Simulation summary

Q: What does PBEsol give for LiUFe4As4 [Cmmm]?
A: The bulk modulus K is 137 GPa.

Q: What does r2SCAN+rVV10 give for C6H18Br2N2Pd [C2/m]?
A: The theoretical density is 2.192 g/cm³, the mean nearest-neighbour distance is 1.205 angstrom, the unit-cell parameter a is 8.992 angstrom, the b-axis lattice constant is 8.602 angstrom, the lattice parameter c is 7.535 angstrom and the β angle of the conventional unit cell is 92.23 deg.

Q: What does PBEsol give for Zr2IrNiGe4 [Pm] (+1.5% uniaxial strain along [001])?
A: The near-Fermi-level density of states (DOS, window half-width ≈ 0.2 eV) is 0.361 states/eV per atom, the total energy per atom referenced to zero strain is 1.497 meV atom⁻¹ and the σ (uniaxial, tension positive) is 1.812 GPa.

Q: What does WC give for Hf4ZrMn5 [P4/mmm] (NM calculation)?
A: The near-Fermi-level density of states (DOS, window half-width ≈ 0.4 eV) is 1.475 states/eV per atom.

Task: estimate the MACE-MPA-0 (machine-learned potential) result for ZrPd2NiSi4 [Pm] (remark: without LO-TO splitting).
Answer: top zone-centre optical mode 369 cm-1

Task: estimate the PET-OMAD-S (machine-learned potential) result for Zn8S5Se2Te [P3m1] (under biaxial strain of +0.75% in the (0001) plane).
Answer: total energy per atom referenced to zero strain 1.002 meV atom⁻¹ and average of the two in-plane principal stresses (tension taken as positive) 1.006 GPa

Task: estimate the HSE06@PBE result for ZrSnS2Se2 [P3m1] (under biaxial strain of -1.2% in the (0001) plane).
Answer: calculated electronic band gap 1.21 eV

Q: What does PET-OMat-S (machine-learned potential) give for HfV3Co4Si4 [Pm]?
A: The formation energy per atom is -0.64 eV per atom.